Relaxed structures from a DFT study of these cases:
- a 2-atom Au cluster on TiN(111), with a full layer of NH in the places of the next N
- a single Au adatom on TiN(111), with a full layer of NH in the places of the next N
- a 3-atom Au cluster on TiN(111), with a full layer of NH in the places of the next N
- a 4-atom Au cluster on TiN(111), with a full layer of NH in the places of the next N
- a 5-atom Au cluster on TiN(111), with a full layer of NH in the places of the next N
- a 6-atom Au cluster on TiN(111), with a full layer of NH in the places of the next N

They can include metastable forms and reference structures, such as a clean host or a free molecule. Learned potentials proposed many of the starting structures, and made any amorphous part.

A slab (AuH12N48O12Ti48), relaxed in r2SCAN+rVV10 with the first 48 atoms held:
121
Lattice="10.3475 0 0 -5.1737 8.9612 0 0 0 28.9" pbc="T T F"
O 1.725 0 2
O 6.898 0 2
O -0.862 1.494 2
O 4.311 1.494 2
O 1.725 2.987 2
O 6.898 2.987 2
O -0.862 4.481 2
O 4.311 4.481 2
O -3.449 5.974 2
O 1.725 5.974 2
O -0.862 7.468 2
O 4.311 7.468 2
Ti 3.449 0 2.95
Ti 8.623 0 2.95
Ti 0.862 1.494 2.95
Ti 6.036 1.494 2.95
Ti -1.725 2.987 2.95
Ti 3.449 2.987 2.95
Ti 0.862 4.481 2.95
Ti 6.036 4.481 2.95
Ti -1.725 5.974 2.95
Ti 3.449 5.974 2.95
Ti -4.312 7.468 2.95
Ti 0.862 7.468 2.95
N 0 0 4.17
N 5.174 0 4.17
N 2.587 1.494 4.17
N 7.761 1.494 4.17
N 0 2.987 4.17
N 5.174 2.987 4.17
N -2.587 4.481 4.17
N 2.587 4.481 4.17
N 0 5.974 4.17
N 5.174 5.974 4.17
N -2.587 7.468 4.17
N 2.587 7.468 4.17
Ti 1.725 0 5.389
Ti 6.898 0 5.389
Ti -0.862 1.494 5.389
Ti 4.311 1.494 5.389
Ti 1.725 2.987 5.389
Ti 6.898 2.987 5.389
Ti -0.862 4.481 5.389
Ti 4.311 4.481 5.389
Ti -3.449 5.974 5.389
Ti 1.725 5.974 5.389
Ti -0.862 7.468 5.389
Ti 4.311 7.468 5.389
N 8.623 0 6.6
N 0.863 1.494 6.6
N 6.032 1.494 6.603
N -1.725 2.987 6.6
N 3.448 2.989 6.606
N 0.864 4.484 6.603
N 6.035 4.48 6.605
N -1.723 5.974 6.605
N 3.45 5.974 6.606
N -4.31 7.464 6.603
N 0.862 7.469 6.605
N -1.725 8.96 6.605
Ti 5.169 0.002 7.822
Ti 2.582 1.494 7.809
Ti 7.756 1.493 7.802
Ti 0.002 2.991 7.802
Ti 5.169 2.985 7.822
Ti -2.585 4.477 7.809
Ti 2.587 4.486 7.823
Ti 0.004 5.977 7.822
Ti 5.177 5.971 7.822
Ti -2.586 7.463 7.822
Ti 2.588 7.471 7.809
Ti -5.172 8.957 7.802
N 6.897 0.001 9.04
N -0.862 1.494 9.012
N 1.725 2.989 9.04
N 6.897 2.987 9.04
N -0.861 4.482 9.04
N 4.312 7.467 9.039
N -3.449 8.96 9.039
N 4.319 1.494 9.051
N 4.311 4.481 9.051
N -3.453 5.981 9.051
N 1.721 5.969 9.051
N -0.862 7.468 9.051
Ti 3.461 0.008 10.285
Ti 8.624 0.003 10.259
Ti 0.861 1.495 10.259
Ti 6.071 1.495 10.311
Ti -1.723 2.987 10.259
Ti 3.461 2.981 10.286
Ti 0.846 4.452 10.311
Ti 6.037 4.495 10.286
Ti -1.736 5.982 10.286
Ti 3.438 5.969 10.286
Ti -4.328 7.498 10.31
Ti 0.863 7.456 10.286
N -0.009 0.016 11.328
N 2.588 1.494 11.337
N 7.779 1.494 11.328
N -0.009 2.972 11.328
N 5.181 2.99 11.346
N -2.587 4.482 11.337
N 2.586 4.474 11.345
N -0.005 5.97 11.345
N 5.168 5.979 11.345
N -2.588 7.475 11.345
N 2.587 7.468 11.337
N 0.007 8.959 11.345
H -0.141 0.247 12.348
H 2.472 1.492 12.347
H 8.049 1.493 12.348
H -0.142 2.737 12.348
H 7.818 4.378 12.347
H 2.646 7.566 12.347
H 5.203 0.016 12.361
H 5.205 2.976 12.361
H 2.559 4.461 12.361
H -0.003 5.939 12.36
H 5.174 6.007 12.36
H -2.613 7.488 12.36
Au -0.858 1.496 14.04

A slab (AuH12N48O12Ti48), relaxed in r2SCAN+rVV10 with the first 48 atoms held:
121
Lattice="10.3475 0 0 -5.1737 8.9612 0 0 0 28.9" pbc="T T F"
O 1.725 0 2
O 6.898 0 2
O -0.862 1.494 2
O 4.311 1.494 2
O 1.725 2.987 2
O 6.898 2.987 2
O -0.862 4.481 2
O 4.311 4.481 2
O -3.449 5.974 2
O 1.725 5.974 2
O -0.862 7.468 2
O 4.311 7.468 2
Ti 3.449 0 2.95
Ti 8.623 0 2.95
Ti 0.862 1.494 2.95
Ti 6.036 1.494 2.95
Ti -1.725 2.987 2.95
Ti 3.449 2.987 2.95
Ti 0.862 4.481 2.95
Ti 6.036 4.481 2.95
Ti -1.725 5.974 2.95
Ti 3.449 5.974 2.95
Ti -4.312 7.468 2.95
Ti 0.862 7.468 2.95
N 0 0 4.17
N 5.174 0 4.17
N 2.587 1.494 4.17
N 7.761 1.494 4.17
N 0 2.987 4.17
N 5.174 2.987 4.17
N -2.587 4.481 4.17
N 2.587 4.481 4.17
N 0 5.974 4.17
N 5.174 5.974 4.17
N -2.587 7.468 4.17
N 2.587 7.468 4.17
Ti 1.725 0 5.389
Ti 6.898 0 5.389
Ti -0.862 1.494 5.389
Ti 4.311 1.494 5.389
Ti 1.725 2.987 5.389
Ti 6.898 2.987 5.389
Ti -0.862 4.481 5.389
Ti 4.311 4.481 5.389
Ti -3.449 5.974 5.389
Ti 1.725 5.974 5.389
Ti -0.862 7.468 5.389
Ti 4.311 7.468 5.389
N 3.448 0 6.601
N 0.859 1.494 6.606
N 6.037 1.494 6.601
N -1.725 2.989 6.608
N 3.449 2.988 6.602
N 0.862 4.48 6.608
N 6.038 4.484 6.606
N -1.723 5.974 6.607
N 3.45 5.974 6.608
N -4.313 7.469 6.608
N 0.864 7.464 6.605
N 3.449 8.96 6.607
Ti 10.342 0.002 7.825
Ti 2.582 1.494 7.806
Ti 7.758 1.494 7.812
Ti -0.004 2.985 7.827
Ti 5.176 2.991 7.806
Ti -2.586 4.486 7.825
Ti 2.589 4.476 7.814
Ti 0.004 5.971 7.825
Ti 5.177 5.977 7.827
Ti -2.586 7.47 7.812
Ti 2.587 7.463 7.825
Ti 0.002 8.957 7.803
N 1.723 0.001 9.041
N 4.311 1.494 9.014
N 1.723 2.987 9.044
N 6.899 2.989 9.041
N 4.312 4.482 9.044
N -0.861 7.466 9.039
N 1.725 8.96 9.039
N -0.856 1.494 9.053
N -0.862 4.481 9.053
N 1.721 5.98 9.053
N 6.895 5.969 9.053
N 4.311 7.468 9.053
Ti 3.453 0.002 10.259
Ti 8.634 0.007 10.288
Ti 0.896 1.495 10.314
Ti 6.033 1.491 10.259
Ti -1.716 2.979 10.289
Ti 3.45 2.987 10.266
Ti 0.861 4.494 10.29
Ti 6.019 4.452 10.314
Ti -1.736 5.968 10.288
Ti 3.439 5.982 10.29
Ti 0.845 7.497 10.312
Ti 6.039 7.457 10.289
N 5.166 0.014 11.323
N 2.606 1.492 11.332
N 7.759 1.493 11.339
N 0.005 2.989 11.348
N 5.165 2.97 11.332
N 2.586 4.482 11.34
N 7.759 4.474 11.349
N -0.005 5.98 11.349
N 5.17 5.971 11.348
N -2.586 7.469 11.339
N 2.585 7.475 11.349
N -5.167 8.96 11.349
H 2.873 1.475 12.349
H 7.64 1.491 12.349
H 5.047 2.731 12.349
H -2.523 7.571 12.349
H 0.032 0.01 12.364
H 5.03 0.248 12.352
H 0.028 2.979 12.363
H 2.637 4.394 12.352
H 7.737 4.458 12.364
H 5.168 5.946 12.363
H -0.011 6.027 12.364
H 2.548 7.505 12.364
Au 4.374 1.383 14.043

A slab (AuH12N48O12Ti48), relaxed in RPBE with the first 48 atoms held:
121
Lattice="10.3475 0 0 -5.1737 8.9612 0 0 0 28.9" pbc="T T F"
O 1.725 0 2
O 6.898 0 2
O -0.862 1.494 2
O 4.311 1.494 2
O 1.725 2.987 2
O 6.898 2.987 2
O -0.862 4.481 2
O 4.311 4.481 2
O -3.449 5.974 2
O 1.725 5.974 2
O -0.862 7.468 2
O 4.311 7.468 2
Ti 3.449 0 2.95
Ti 8.623 0 2.95
Ti 0.862 1.494 2.95
Ti 6.036 1.494 2.95
Ti -1.725 2.987 2.95
Ti 3.449 2.987 2.95
Ti 0.862 4.481 2.95
Ti 6.036 4.481 2.95
Ti -1.725 5.974 2.95
Ti 3.449 5.974 2.95
Ti -4.312 7.468 2.95
Ti 0.862 7.468 2.95
N 0 0 4.17
N 5.174 0 4.17
N 2.587 1.494 4.17
N 7.761 1.494 4.17
N 0 2.987 4.17
N 5.174 2.987 4.17
N -2.587 4.481 4.17
N 2.587 4.481 4.17
N 0 5.974 4.17
N 5.174 5.974 4.17
N -2.587 7.468 4.17
N 2.587 7.468 4.17
Ti 1.725 0 5.389
Ti 6.898 0 5.389
Ti -0.862 1.494 5.389
Ti 4.311 1.494 5.389
Ti 1.725 2.987 5.389
Ti 6.898 2.987 5.389
Ti -0.862 4.481 5.389
Ti 4.311 4.481 5.389
Ti -3.449 5.974 5.389
Ti 1.725 5.974 5.389
Ti -0.862 7.468 5.389
Ti 4.311 7.468 5.389
N 3.449 -0.001 6.641
N 8.622 -0.001 6.635
N 0.863 1.494 6.635
N 6.033 1.494 6.639
N -1.725 2.988 6.634
N 3.449 2.988 6.641
N 0.864 4.484 6.638
N 6.035 4.48 6.641
N -1.724 5.974 6.641
N 3.45 5.974 6.641
N -4.31 7.465 6.638
N 0.862 7.468 6.641
Ti 5.169 0.002 7.884
Ti 2.581 1.494 7.871
Ti 7.756 1.494 7.865
Ti 0.002 2.991 7.865
Ti 5.169 2.985 7.884
Ti -2.584 4.476 7.871
Ti 2.587 4.486 7.884
Ti 0.004 5.977 7.884
Ti 5.178 5.971 7.884
Ti -2.586 7.463 7.884
Ti 2.59 7.473 7.871
Ti -5.172 8.957 7.865
N 6.897 0 9.117
N -0.862 1.494 9.09
N 4.319 1.494 9.127
N 1.725 2.989 9.117
N 6.897 2.987 9.117
N -0.861 4.482 9.117
N 4.311 4.481 9.127
N -3.453 5.98 9.127
N 1.721 5.968 9.127
N -0.862 7.468 9.127
N 4.312 7.467 9.117
N -3.449 8.96 9.117
Ti 3.46 0.008 10.383
Ti 8.624 0.002 10.355
Ti 0.86 1.494 10.354
Ti 6.072 1.494 10.411
Ti -1.723 2.986 10.354
Ti 3.461 2.98 10.383
Ti 0.844 4.45 10.411
Ti 6.037 4.494 10.383
Ti -1.737 5.98 10.383
Ti 3.437 5.968 10.383
Ti -4.329 7.499 10.41
Ti 0.863 7.455 10.383
N -0.009 0.015 11.459
N 2.59 1.494 11.46
N 7.778 1.494 11.459
N -0.009 2.972 11.459
N 5.18 2.99 11.471
N -2.588 4.483 11.46
N 2.586 4.474 11.471
N -0.005 5.97 11.471
N 5.169 5.978 11.471
N -2.588 7.474 11.471
N 2.585 7.465 11.46
N 0.006 8.959 11.471
H 5.205 0.007 12.491
H -0.132 0.23 12.483
H 2.489 1.494 12.477
H 8.026 1.495 12.483
H -0.134 2.756 12.483
H 5.205 2.98 12.491
H -2.538 4.396 12.477
H 2.564 4.456 12.491
H -0.01 5.943 12.491
H 5.163 6.005 12.491
H -2.609 7.492 12.491
H 2.635 7.551 12.477
Au -0.861 1.5 14.344

A slab (AuH12N48O12Ti48), relaxed in PBEsol with the first 48 atoms held:
121
Lattice="10.3475 0 0 -5.1737 8.9612 0 0 0 28.9" pbc="T T F"
O 1.725 0 2
O 6.898 0 2
O -0.862 1.494 2
O 4.311 1.494 2
O 1.725 2.987 2
O 6.898 2.987 2
O -0.862 4.481 2
O 4.311 4.481 2
O -3.449 5.974 2
O 1.725 5.974 2
O -0.862 7.468 2
O 4.311 7.468 2
Ti 3.449 0 2.95
Ti 8.623 0 2.95
Ti 0.862 1.494 2.95
Ti 6.036 1.494 2.95
Ti -1.725 2.987 2.95
Ti 3.449 2.987 2.95
Ti 0.862 4.481 2.95
Ti 6.036 4.481 2.95
Ti -1.725 5.974 2.95
Ti 3.449 5.974 2.95
Ti -4.312 7.468 2.95
Ti 0.862 7.468 2.95
N 0 0 4.17
N 5.174 0 4.17
N 2.587 1.494 4.17
N 7.761 1.494 4.17
N 0 2.987 4.17
N 5.174 2.987 4.17
N -2.587 4.481 4.17
N 2.587 4.481 4.17
N 0 5.974 4.17
N 5.174 5.974 4.17
N -2.587 7.468 4.17
N 2.587 7.468 4.17
Ti 1.725 0 5.389
Ti 6.898 0 5.389
Ti -0.862 1.494 5.389
Ti 4.311 1.494 5.389
Ti 1.725 2.987 5.389
Ti 6.898 2.987 5.389
Ti -0.862 4.481 5.389
Ti 4.311 4.481 5.389
Ti -3.449 5.974 5.389
Ti 1.725 5.974 5.389
Ti -0.862 7.468 5.389
Ti 4.311 7.468 5.389
N 8.622 -0.001 6.587
N 0.863 1.494 6.587
N 6.032 1.494 6.591
N -1.725 2.988 6.587
N 3.449 2.988 6.593
N 0.864 4.484 6.591
N 6.035 4.48 6.593
N -1.724 5.975 6.593
N 3.45 5.974 6.593
N -4.31 7.465 6.591
N 0.862 7.468 6.593
N -1.725 8.96 6.593
Ti 5.17 0.002 7.804
Ti 2.583 1.493 7.791
Ti 7.756 1.494 7.784
Ti 0.002 2.991 7.784
Ti 5.17 2.985 7.804
Ti -2.585 4.478 7.791
Ti 2.587 4.484 7.804
Ti 0.003 5.976 7.804
Ti 5.177 5.972 7.804
Ti -2.587 7.464 7.804
Ti 2.588 7.47 7.791
Ti -5.172 8.957 7.784
N 6.897 0 9.009
N -0.862 1.494 8.981
N 4.32 1.494 9.02
N 1.725 2.989 9.009
N 6.897 2.987 9.009
N -0.861 4.482 9.009
N 4.311 4.481 9.019
N -3.454 5.982 9.02
N 1.72 5.967 9.02
N -0.862 7.468 9.019
N 4.312 7.467 9.009
N -3.449 8.96 9.009
Ti 3.46 0.008 10.242
Ti 8.624 0.003 10.214
Ti 0.86 1.494 10.214
Ti -1.723 2.986 10.214
Ti 3.461 2.98 10.241
Ti 6.037 4.494 10.242
Ti -1.736 5.981 10.241
Ti 3.437 5.969 10.242
Ti 0.863 7.455 10.241
Ti 6.074 1.494 10.269
Ti 0.844 4.449 10.269
Ti -4.33 7.5 10.269
N -0.01 0.018 11.29
N 2.589 1.494 11.295
N 7.781 1.494 11.29
N -0.01 2.97 11.29
N 5.18 2.99 11.304
N -2.588 4.483 11.295
N 2.587 4.474 11.304
N -0.006 5.971 11.304
N 5.168 5.978 11.304
N -2.587 7.474 11.304
N 2.586 7.466 11.295
N 0.006 8.958 11.304
H 5.211 0.009 12.327
H -0.161 0.279 12.319
H 2.466 1.494 12.313
H 8.082 1.494 12.319
H -0.16 2.71 12.319
H 5.211 2.978 12.327
H -2.526 4.377 12.313
H 2.56 4.453 12.327
H -0.01 5.937 12.327
H 5.163 6.011 12.327
H -2.614 7.495 12.327
H 2.646 7.572 12.313
Au -0.86 1.497 13.979
